Simulation summary

At the CCSD(T)//ωB97X-D3(BJ) level, the gas-phase electron-impact dissociative ionization TiH3(SH) + e⁻ → H⁺ + TiH2(SH) + 2e⁻ (remark: not checked against measurements) shows a 0 K thermochemical threshold energy of 16.01 eV.
At the r²SCAN-D4//ωB97X-D3(BJ) level, the gas-phase ion-pair formation e⁻ + SeHPh → SePh⁺ + H⁻ + e⁻ (remark: not checked against measurements) shows a 0 K thermochemical threshold energy of 10.41 eV.
According to CCSD(T)//ωB97X-D3(BJ), the reaction MgI(OH)(g) + e⁻ → MgI⁺(g) + OH(g) + 2e⁻ (remark: not checked against measurements) has a 0 K thermochemical threshold energy of 12.11 eV.
According to B2GP-PLYP-D3(BJ)//ωB97X-D3(BJ), the gas-phase dipolar dissociation e⁻ + YO → Y⁺ + O⁻ + e⁻ (remark: not checked against measurements; a ground state's spin is unsure) has a 0 K thermochemical threshold energy of 11.97 eV.
At the PBE0-D3(BJ)//ωB97X-D3(BJ) level, the gas-phase dissociative electron attachment e⁻ + VCl3(NMe2) → VCl3 + NMe2⁻ (remark: not checked against measurements) shows a 0 K thermochemical threshold energy of 2.27 eV.
According to CCSD(T)//ωB97X-D3(BJ), the reaction TiF2Cl(g) + e⁻ → TiFCl(g) + F⁻(g) (remark: not checked against measurements) has a 0 K thermochemical threshold energy of 3.04 eV.
At the PBE0-D3(BJ)//ωB97X-D3(BJ) level, the gas-phase dissociative electron attachment e⁻ + Mo(NtBu)2(OH) → Mo(NtBu)2⁻ + OH (remark: not checked against measurements) shows a 0 K thermochemical threshold energy of 3.41 eV.
According to ωB97M-V//ωB97X-D3(BJ), the gas-phase electron-impact dissociative ionization e + AsOF2 → AsF2⁺ + O + 2e (remark: not checked against measurements) has a 0 K thermochemical threshold energy of 12.34 eV.
According to PBE0-D3(BJ)//ωB97X-D3(BJ), the gas-phase electron-impact dissociative ionization e + MoCl4(NH2) → MoCl3(NH2)⁺ + Cl + 2e (remark: not checked against measurements) has a 0 K thermochemical threshold energy of 10.47 eV.
According to PBE0-D3(BJ)//ωB97X-D3(BJ), the reaction NiOCl(g) + e⁻ → NiO(g) + Cl⁻(g) (remark: not checked against measurements) has a 0 K thermochemical threshold energy of 0.16 eV.
According to CCSD(T)//ωB97X-D3(BJ), OH⁻ formation from gaseous Pb(OH)2 by electron-induced ion-pair dissociation, leaving Pb(OH)⁺ (remark: not checked against measurements) has a 0 K thermochemical threshold energy of 8.64 eV.
According to B2GP-PLYP-D3(BJ)//ωB97X-D3(BJ), the gas-phase ion-pair formation e⁻ + Si(O)MeCl → SiMeCl⁺ + O⁻ + e⁻ (remark: not checked against measurements) has a 0 K thermochemical threshold energy of 13.23 eV.
At the PBE0-D3(BJ)//ωB97X-D3(BJ) level, the gas-phase ion-pair dissociation e⁻ + LaH2(NH2) → LaH(NH2)⁺ + H⁻ + e⁻ (remark: not checked against measurements) shows a 0 K thermochemical threshold energy of 7.42 eV.
At the r²SCAN-D4//ωB97X-D3(BJ) level, the dissociative (e,2e) reaction of gas-phase ZrBr yielding Zr⁺ and atomic Br (remark: not checked against measurements; includes a large, rough spin-orbit shift; a ground state's spin is unsure; an atom's spin-orbit lowering may be too small) shows a 0 K thermochemical threshold energy of 10.82 eV.
At the PBE0-D3(BJ)//ωB97X-D3(BJ) level, dissociative electron attachment to gas-phase As(SH)3 forming SH⁻ and As(SH)2 (remark: not checked against measurements) shows a 0 K thermochemical threshold energy of 0.26 eV.
At the CCSD(T)//ωB97X-D3(BJ) level, dissociative electron attachment to gas-phase SiH3(OCH2CF3) forming OCH2CF3⁻ and SiH3 (remark: not checked against measurements) shows a 0 K thermochemical threshold energy of 2.28 eV.
According to ωB97M-V//ωB97X-D3(BJ), the gas-phase ion-pair formation e⁻ + SbH2Ph → SbH2⁻ + Ph⁺ + e⁻ (remark: not checked against measurements) has a 0 K thermochemical threshold energy of 9.57 eV.
At the r²SCAN-D4//ωB97X-D3(BJ) level, the gas-phase dissociative electron attachment e⁻ + MgH(NHMe) → MgH + NHMe⁻ (remark: not checked against measurements) shows a 0 K thermochemical threshold energy of 2.66 eV.
According to PBE0-D3(BJ)//ωB97X-D3(BJ), the gas-phase dissociative ionization e⁻ + SiEt3Cl → SiEt3⁺ + Cl + 2 e⁻ (remark: not checked against measurements) has a 0 K thermochemical threshold energy of 10.98 eV.
At the PBE0-D3(BJ)//ωB97X-D3(BJ) level, the gas-phase dissociative electron attachment e⁻ + Nb(OEt) → Nb + OEt⁻ (remark: not checked against measurements) shows a 0 K thermochemical threshold energy of 2.55 eV.
At the PBE0-D3(BJ)//ωB97X-D3(BJ) level, the reaction PtCl(CO)2(g) + e⁻ → PtCl(CO)⁺(g) + CO(g) + 2e⁻ (remark: not checked against measurements) shows a 0 K thermochemical threshold energy of 11.01 eV.
At the ωB97M-V//ωB97X-D3(BJ) level, the reaction TeH(NCO)(g) + e⁻ → Te(NCO)⁻(g) + H(g) (remark: not checked against measurements) shows a 0 K thermochemical threshold energy of 0.09 eV.
According to CCSD(T)//ωB97X-D3(BJ), the gas-phase dissociative electron attachment e⁻ + AlEt2Cl → AlEt2 + Cl⁻ (remark: not checked against measurements) has a 0 K thermochemical threshold energy of 1.75 eV.
According to ωB97M-V//ωB97X-D3(BJ), the gas-phase dissociative ionization e⁻ + Co(NMe2)2 → Co(NMe2) + NMe2⁺ + 2 e⁻ (remark: not checked against measurements; a ground state's spin is unsure; spin-contaminated; the ion is taken intact, though it has a lower isomer) has a 0 K thermochemical threshold energy of 11.68 eV.
According to CCSD(T)//ωB97X-D3(BJ), the reaction RuCl3Br(g) + e⁻ → RuCl3⁻(g) + Br(g) (remark: not checked against measurements; some of this molecule's thresholds have a large triples correction; a ground state's spin is unsure) has a 0 K thermochemical threshold energy of -1.88 eV.
According to r²SCAN-D4//ωB97X-D3(BJ), the gas-phase dissociative ionization e⁻ + NbEtF4 → NbF4⁺ + C2H5 + 2 e⁻ (remark: not checked against measurements) has a 0 K thermochemical threshold energy of 10.19 eV.
At the r²SCAN-D4//ωB97X-D3(BJ) level, the gas-phase DEA pathway of SiH2(PH3) with SiH2⁻ as the ionic fragment and PH3 as the neutral fragment (remark: not checked against measurements) shows a 0 K thermochemical threshold energy of -0.13 eV.
At the CCSD(T)//ωB97X-D3(BJ) level, dissociative attachment (e + SiO → Si + O⁻, gas phase) (remark: not checked against measurements) shows a 0 K thermochemical threshold energy of 6.73 eV.
According to B2GP-PLYP-D3(BJ)//ωB97X-D3(BJ), the gas-phase ion-pair formation e⁻ + SiMe(SiH3) → SiMe⁺ + SiH3⁻ + e⁻ (remark: not checked against measurements) has a 0 K thermochemical threshold energy of 8.24 eV.
At the r²SCAN-D4//ωB97X-D3(BJ) level, the reaction TiF3(NH2)(g) + e⁻ → TiF3⁺(g) + NH2(g) + 2e⁻ (remark: not checked against measurements) shows a 0 K thermochemical threshold energy of 12.71 eV.
According to B2GP-PLYP-D3(BJ)//ωB97X-D3(BJ), dissociative electron attachment to gas-phase AlH producing Al⁻ and H (remark: not checked against measurements) has a 0 K thermochemical threshold energy of 2.66 eV.
At the PBE0-D3(BJ)//ωB97X-D3(BJ) level, the gas-phase dissociative electron attachment e⁻ + MoCp2Cl → MoCp2 + Cl⁻ (remark: not checked against measurements) shows a 0 K thermochemical threshold energy of -0.06 eV.